At the r²SCAN level, Sr3Zn (P4/mmm) (+2% (001) biaxial strain) shows a density of states within about 0.2 eV of the Fermi energy of 0.967 states/eV per atom, a mean carrier speed at the Fermi energy of 3.461 10⁵ m/s, an elastic strain energy of 2.679 meV per atom and an average in-plane normal stress (+ tensile, − compressive) of 0.546 GPa.
According to SCAN, NbWPd8 (P4/m) has a density of states within about 0.2 eV of the Fermi energy of 0.633 states/eV per atom.
According to OFR2, Ni2PdAl (P4/mmm) has a density of states within about 0.2 eV of the Fermi energy of 0.725 states/eV per atom, a mean carrier speed at the Fermi energy of 2.947 10⁵ m/s, a spin polarisation of the electronic states near the Fermi level of -55.46 % and a highest spin magnetic moment among all atomic sites of 0.357 Bohr magnetons.
At the LDA level, MnAl (Pm-3m) (-0.5% (110) biaxial strain) shows a density of states within about 0.2 eV of the Fermi energy of 1.186 states/eV per atom, a mean carrier speed at the Fermi energy of 2.349 10⁵ m/s, a spin polarisation of the electronic states near the Fermi level of -78.27 % and a highest spin magnetic moment among all atomic sites of 1.865 Bohr magnetons. Experiment gives unstrained MnAl (τ, P4/mmm) an ordered moment of 1.94 μB (for Mn).